rev-vdW-DF2 gives a 2D slab of ordered GeSe0.5Te0.5 (No. 11) (2L) (remark: doubtful: the cells may differ in a second way, such as a distortion that only some of them made, so their differences needn't come from the stated change) an IP of 4.5 eV.

PBEsol predicts that a ruthenium-for-cobalt substitution (RuCo) (site 6 of 10) in FeCo5 (No. 8) (5% Ru doping) has an a-axis length of 12.82 Å, a unit-cell edge length b of 2.471 Å, a lattice parameter c of 9.096 Å and an average distance from the dopant site to its 12 nearest neighbors of 2.477 Å.

PBE+D3(BJ) gives a sheet of Fe2PBr (P4mm) (2 layers) a DOS near E_F (about ±0.2 eV) of 0.653 states/eV per atom, a spin polarization P close to the Fermi level of -13.23 % and a maximum local spin moment of 2.258 μB.

PBEsol gives the (001) alpha-Sr2VO4 surface (No. 139) (18.8 Å thick film) a surface energy of 0.7 J/m^2.

PBE gives a germanium-for-gallium substitution (GeGa) in zinc-blende gallium bismuthide (site fraction 1/16) a DOS near E_F (about ±0.4 eV) of 0.124 states/eV per atom.

LDA predicts that the (110) Mn2NiAu surface (No. 123) (8.3 Å thick film) has a work function φ of 4.6 eV.

AM05 predicts that the neutral arsenic self-interstitial (As(i)) in lautite (CuAsS) (24-atom cell, μ_i = μ_i(pure element)) (remark: doubtful: it includes the strain energy of another functional's geometry) has a defect formation enthalpy ΔH_f of 1.9 eV.

rev-vdW-DF2 predicts that a phosphorus-for-selenium substitution (PSe) (site 1 of 4) in W2MoReSe8 (No. 25) (site fraction 1/16) (remark: doubtful: the cells may differ in a second way, such as a distortion that only some of them made, so their differences needn't come from the stated change) has a substitutional energy of 0.7 eV.

r²SCAN gives the (010) ordered Zr0.5Ti0.5C surface (No. 59) (6.8 Å thick film) a DOS near E_F (about ±0.2 eV) of 0.158 states/eV per atom.

MS2 gives a 2D slab of HfSSe (No. 156) (5L) a calculated E_g^dir of 1.678 eV.

LDA gives the (101) C16 Al2Cu surface (7.6 Å thick film) a work function φ of 4.6 eV.

GFN1-xTB (tight binding) gives a neutral S vacancy (site 3 of 3) in Nb2W2S3Se5 (P3m1) (36-atom cell) a DOS near E_F (about ±0.4 eV) of 0.560 states/eV per atom.

PET-OMat-S (machine-learned potential) predicts that YScInN3 (No. 44) has a min. optical phonon freq. at Γ (imag. as negative) of 116.6 1/cm.

r²SCAN gives a cadmium-for-aluminum substitution (CdAl) (next to 12 Al) in CuAl3 (No. 123) (site fraction 1/24) an a-axis length of 2.787 Å, a lattice parameter c of 7.624 Å, an average distance from the dopant site to its 12 nearest neighbors of 2.901 Å and an atomic volume change ΔΩ/Ω_0 of 1.480 %.

LDA gives WMoGeSi3 (Amm2) a DOS near E_F (about ±0.4 eV) of 0.165 states/eV per atom.

PBE gives a neutral vacant copper site (VCu) (site 3 of 3) in CdCu3O4 (No. 156) (supercell of 32 atoms) an average outward displacement of the defect's nearest neighbors of 0.230 Å and a largest host-atom relaxation distance of 0.289 Å.

r²SCAN predicts that the (11-20) surface of MgCd3S2Te2 (R3m) (4.3 Å film) has a calculated E_g^dir of 2.672 eV.

PBE predicts that a bismuth-for-zirconium substitution (BiZr) in ZrGe2SiO8 (No. 12) (site fraction 1/4) has a total magnetic moment per cell of 1 μB and a maximum local spin moment of 0.429 μB.

LDA gives a gold-for-copper substitution (AuCu) (site 2 of 4) in Pd2Cu3 (No. 123) (8.33% Au doping) (remark: doubtful) a DOS near E_F (about ±0.4 eV) of 0.467 states/eV per atom.

HSE06@PBE predicts that the (11-20) surface of GaAlP2 (P3m1) (9.6 Å film) has an IP of 6.1 eV.

HSE06@PBE predicts that the (110) Nowotny–Juza lithium zinc nitride surface (6.9 Å thick film) has an electron affinity (EA) of 2.3 eV.

PW91 predicts that Mn substituting for Mo in TaMo (Cmmm) (25% Mn) has a DOS near E_F (about ±0.4 eV) of 0.714 states/eV per atom.

Experimentally, Pd (Fm-3m) has a Poisson's ratio of 0.39 (296 K, annealed), a longitudinal speed of sound of 4.54 km/s (fcc, 293 K), a transverse speed of sound of 2.005 km/s (cubic, 0 K) and a Debye temperature of 275 K (fcc, calorimetric, approximate). PBEsol gives palladium (No. 225) a direction-averaged resistivity scaling figure of merit (ρ_0λ) of 4.084 10⁻¹⁶ Ω m², a Poisson's ratio (Hill) of 0.385, a v_L (polycrystal) of 4.741 km s⁻¹, a shear sound speed (polycrystalline) of 2.053 km s⁻¹ and a Debye temperature Θ_D from the average sound velocity of 283.0 K.

PBE gives a mercury-for-zinc substitution (HgZn) in Ba2ZnSb2 (No. 15) (site fraction 1/6) (remark: doubtful: it includes the strain energy of another functional's geometry) a substitutional energy of -0.1 eV.

PBEsol gives the (11-20) Hf2Ti2C3N surface (No. 166) (7.9 Å thick film) a DOS near E_F (about ±0.2 eV) of 0.299 states/eV per atom.

PET-OMat-S (machine-learned potential) gives Pd2GeSi (Pmn21) a shear modulus (VRH average) of 44.81 GPa, a Hill Young's modulus E_H of 121.0 GPa and a highest Gamma-point phonon wavenumber of the calculated cell of 347.9 1/cm.

PBE gives a chlorine-for-sulfur substitution (ClS) (site 2 of 2) in BiNb2SbS4 (No. 164) (site fraction 1/16) (remark: doubtful) a substitutional energy of 0.3 eV.

PBEsol gives the (11-20) surface of Ga3P2As (P3m1) (3.9 Å film) an IP of 5.4 eV.

LDA gives Mg2CuZnO4 (No. 47) a DOS near E_F (about ±0.4 eV) of 0.301 states/eV per atom.

PBE predicts that the (100) W2CoB2 surface (No. 71) (9.5 Å thick film) (remark: doubtful: it includes the strain energy of another functional's geometry) has a surface energy of 3.9 J/m^2.

PBE gives TiZr2N3 (P-3m1) a volume per atom of 11 A^3/atom.

PBEsol predicts that the (001) germanium-I surface (slab thickness 8.5 Å, H-passivated) has an excess energy per unit surface area vs. the bulk and free H2 molecules of 0.600 J/m^2.